Simulation summary

Formula  Space group  System  Method  Remark  Result
Cs3K2AuAs2  -  (11-20) film, about 9 Å thick (on the ordered crystal's own axes), with Ag for the outermost Au  PBEsol  -  mean nearest-neighbor separation 3.040 Å; out-of-plane distance between the outermost atoms 6.507 Å; nearest-neighbour distance from a substitution site to the rest of the slab 2.516 Å
GaMg14Sn  P4/mmm, tetragonal  neutral oxygen interstitial defect (O_i), 32-atom cell  LAK  -  DOS within ~0.4 eV of E_F 0.357 states/eV per atom
Al6AuGe4La2  R-3m, rhombohedral  neutral aluminum antisite on the gold site (AlAu), 52-atom cell, from the pure elements  PBEsol  doubtful  formation energy E_f 2.50 eV
Pd2Te3  P-3m1  (10-10) surface, 7.1 Å film  r2SCAN  -  mean nearest-neighbor separation 2.680 Å; vertical distance between the film's topmost and bottommost nuclei 5.787 Å; minimum distance between any two atoms 2.652 Å
Pd8Ru  I4/mmm, tetragonal  -  PET-OMat-S (machine-learned potential)  -  single-crystal elastic constant C44 75.97 GPa; maximum phonon frequency at Γ (simulation cell) 190.6 cm⁻¹; Poisson's ratio (Voigt–Reuss–Hill average) 0.340; aggregate compressional wave velocity V_P 4.379 km s⁻¹; v_t (polycrystal) 2.157 km s⁻¹; Debye temperature derived from elastic moduli 291.4 K
Y5NiAu4  P4/mmm  (101) surface, 6.9 Å film  HISS  -  DOS within ~0.2 eV of E_F 0.516 states/eV per atom
Al6Ni3PtRu2  P4/mmm, tetragonal  germanium dopant on an aluminum site (GeAl) (site 1 of 3), 16.7% Ge  r²SCAN-L  -  DOS within ~0.4 eV of E_F 0.428 states/eV per atom
Ag5SF4  I4/m  (100) surface, 7.8 Å film  r2SCAN  -  DOS within ~0.2 eV of E_F 0.396 states/eV per atom